First-principles data

4H-SiC (P63mc), Al on C's site, on the quasi-cubic site of C, net spin 1 μB at charge +2 and 2 μB at charge +1, in a metastable form at charge +1 by HSE06 + one-dimensional multiphonon theory (remark: the same atoms are lower as another defect; the spin is unsure; a lower electronic state was found; the carrier changes its orbital on the way; from an extrapolated curve; other routes probably dominate; such values missed their lab check badly, and real capture can be far faster) => hole trapping cross-section at 300 K, direct multiphonon mechanism, trap charge +1 before capture 9.3e-19 cm², hole trapping cross-section at 150 K, direct multiphonon mechanism, trap charge +1 before capture 1.8e-19 cm², hole trapping cross-section at 450 K, direct multiphonon mechanism, trap charge +1 before capture 1.8e-18 cm², nonradiative hole capture coefficient at 300 K, direct multiphonon emission, for a centre initially in charge state +1 8.5e-12 cm³/s, thermal activation energy of σp near 300 K, hole capture by the defect in charge state +1 0.05 eV
beta-Si3N4, Al dopant on a Si site next to the N vacancy, on the N site with 3 Si neighbours at a mean 1.74 Å, net spin 1 μB at charge -1 and 0 μB at charge -2 by r2SCAN + one-dimensional multiphonon theory with HSE06 coupling (remark: the pair isn't bound at some charges; other routes probably dominate; such values missed their lab check badly, and real capture can be far faster) => direct MPE electron capture cross section at 300 K (initial charge -1) 2.6e-21 cm², hole trapping cross-section at 300 K, direct multiphonon mechanism, trap charge -2 before capture 4e-24 cm²
GaN, Fe dopant on a Ga site next to H at an interstitial site, net spin 5 μB at charge +1 and 4 μB at charge 0, in a metastable form at charge +1 by DD-r2SCAN + one-dimensional multiphonon theory with HSE06 coupling (remark: the carrier changes its orbital on the way; one vibration describes it poorly; from an extrapolated curve; other routes probably dominate; such values missed their lab check badly, and real capture can be far faster) => direct MPE electron capture cross section at 300 K (initial charge +1) 7e-17 cm²
beta-Ga2O3, Li dopant on a Ga site next to H at an interstitial site, on the Ga site with 4 O neighbours at a mean 1.84 Å, net spin 1 μB at charge 0 and 0 μB at charge -1 by HSE06 + one-dimensional multiphonon theory (remark: the carrier changes its orbital on the way; other routes probably dominate; such values missed their lab check badly, and real capture can be far faster) => direct MPE electron capture cross section at 300 K (initial charge 0) 9.9e-23 cm², direct MPE electron capture cross section at 150 K (initial charge 0) 1.5e-23 cm², direct MPE electron capture cross section at 450 K (initial charge 0) 5.6e-22 cm², nonradiative electron capture coefficient at 300 K, direct multiphonon emission, for a center initially in charge state 0 2.2e-15 cm³/s, thermal activation energy of σn near 300 K, electron capture at q = 0 0.10 eV
C (Fd-3m), substitutional Pd impurity, net spin 3 μB at charge -1 and 2 μB at charge -2 by DD-r2SCAN + one-dimensional multiphonon theory with HSE06 coupling (remark: from an extrapolated curve; such values missed their lab check badly, and real capture can be far faster) => direct MPE electron capture cross section at 300 K (initial charge -1) 1.5e-19 cm²
α-Al2O3 (R-3c), Na dopant on an Al site, net spin 2 μB at charge 0 and 1 μB at charge -1 by DD-r2SCAN + one-dimensional multiphonon theory with HSE06 coupling (remark: from an extrapolated curve; near or past the s-wave limit, so it only shows fast capture; such values missed their lab check badly, and real capture can be far faster) => hole trapping cross-section at 300 K, direct multiphonon mechanism, trap charge -1 before capture 2e-14 cm²
Si, substitutional N impurity next to a substitutional Sn impurity, net spin 0 μB at charge +1 and 1 μB at charge 0 by DD-r2SCAN + one-dimensional multiphonon theory with HSE06 coupling (remark: such values missed their lab check badly, and real capture can be far faster) => hole trapping cross-section at 300 K, direct multiphonon mechanism, trap charge 0 before capture 3.6e-16 cm²
sinoite (Si2N2O), O-on-N antisite defect, net spin 0 μB at charge +1 and 1 μB at charge 0 by HSE06 + one-dimensional multiphonon theory (remark: one charge is never the lowest (negative U); one vibration describes it poorly; such values missed their lab check badly, and real capture can be far faster) => hole trapping cross-section at 300 K, direct multiphonon mechanism, trap charge 0 before capture 8.4e-22 cm², hole trapping cross-section at 150 K, direct multiphonon mechanism, trap charge 0 before capture 4e-22 cm², hole trapping cross-section at 450 K, direct multiphonon mechanism, trap charge 0 before capture 2.6e-21 cm², nonradiative hole capture coefficient at 300 K, direct multiphonon emission, for a centre initially in charge state 0 6.5e-15 cm³/s, thermal activation energy of σp near 300 K, hole capture by the defect in charge state 0 0.05 eV
argutite (GeO2), Ge vacancy, net spin 2 μB at charge -2 and 1 μB at charge -3 by HISS + one-dimensional multiphonon theory with HSE06 coupling (remark: such values missed their lab check badly, and real capture can be far faster) => direct MPE electron capture cross section at 300 K (initial charge -2) 2.7e-20 cm²
InGaZnO4 (P2/m), Al on Ga's site next to a vacancy of Zn, with its cations ordered, net spin 1 μB at charge +1 and 0 μB at charge 0 by r2SCAN + one-dimensional multiphonon theory with HSE06 coupling (remark: one charge is never the lowest (negative U); the spin is unsure; from an extrapolated curve; such values missed their lab check badly, and real capture can be far faster) => hole trapping cross-section at 300 K, direct multiphonon mechanism, trap charge 0 before capture 1.3e-15 cm²
rutile SnO2 (P42/mnm), Sc dopant on a Sn site, net spin 2 μB at charge +1 and 1 μB at charge 0 by HISS + one-dimensional multiphonon theory with HSE06 coupling (remark: other routes probably dominate; such values missed their lab check badly, and real capture can be far faster) => direct MPE electron capture cross section at 300 K (initial charge +1) 2.1e-24 cm²
monoclinic ZrO2 (P21/c), Pt dopant on a Zr site, net spin 0 μB at charge -2 and 1 μB at charge -3 by HSE06 + one-dimensional multiphonon theory (remark: one charge is never the lowest (negative U); other routes probably dominate; such values missed their lab check badly, and real capture can be far faster) => direct MPE electron capture cross section at 300 K (initial charge -2) 8.2e-24 cm², direct MPE electron capture cross section at 450 K (initial charge -2) 2.5e-22 cm², nonradiative electron capture coefficient at 300 K, direct multiphonon emission, for a center initially in charge state -2 5.5e-17 cm³/s, thermal activation energy of σn near 300 K, electron capture at q = -2 0.24 eV
InP, In-on-P antisite defect, net spin 1 μB at charge -1 and 0 μB at charge -2 by HSE06 + one-dimensional multiphonon theory (remark: depends on where the coupling is taken; such values missed their lab check badly, and real capture can be far faster) => direct MPE electron capture cross section at 300 K (initial charge -1) 2.6e-19 cm², direct MPE electron capture cross section at 150 K (initial charge -1) 7.9e-20 cm², direct MPE electron capture cross section at 450 K (initial charge -1) 3.8e-19 cm², nonradiative electron capture coefficient at 300 K, direct multiphonon emission, for a center initially in charge state -1 1.1e-11 cm³/s, thermal activation energy of σn near 300 K, electron capture at q = -1 0.03 eV
HfO2 (Pca21), N dopant on an O site, on the O site with 3 Hf neighbours at a mean 2.10 Å, net spin 1 μB at charge +2 and 0 μB at charge +1, in a metastable form at charge +2 by r2SCAN + one-dimensional multiphonon theory with HSE06 coupling (remark: from an extrapolated curve; other routes probably dominate; such values missed their lab check badly, and real capture can be far faster) => hole trapping cross-section at 300 K, direct multiphonon mechanism, trap charge +1 before capture 3.5e-19 cm²
GaAs, Fe at an interstitial site, net spin 4 μB at charge +2 and 3 μB at charge +1, in a metastable form at charge +1 by HSE06 + one-dimensional multiphonon theory (remark: from an extrapolated curve; such values missed their lab check badly, and real capture can be far faster) => hole trapping cross-section at 300 K, direct multiphonon mechanism, trap charge +1 before capture 2.2e-17 cm², hole trapping cross-section at 150 K, direct multiphonon mechanism, trap charge +1 before capture 3.7e-18 cm², hole trapping cross-section at 450 K, direct multiphonon mechanism, trap charge +1 before capture 4.6e-17 cm², nonradiative hole capture coefficient at 300 K, direct multiphonon emission, for a centre initially in charge state +1 3.3e-10 cm³/s, thermal activation energy of σp near 300 K, hole capture by the defect in charge state +1 0.06 eV
rutile TiO2, Os dopant on a Ti site, net spin 3 μB at charge +1 and 2 μB at charge 0 by DD-r2SCAN + one-dimensional multiphonon theory with HSE06 coupling (remark: the carrier changes its orbital on the way; depends on the cell's size; from an extrapolated curve; other routes probably dominate; such values missed their lab check badly, and real capture can be far faster) => direct MPE electron capture cross section at 300 K (initial charge +1) 3.7e-15 cm²